Computed values

## Fe4Mn (Fmmm)
DFT (PBEsol) results
heat of formation: 0.0 eV per atom

## Fe3SSe2 (P63/mmc, hexagonal)
DFT (PBE) results
heat of formation: -0.1 eV per atom

## Ta2Cr2TiC5 (I4/mmm, tetragonal)
DFT (PBEsol) results
heat of formation: -0.3 eV per atom

## Cs2InCuO2 (C2/m, monoclinic)
DFT (PBEsol) results
heat of formation: -0.8 eV per atom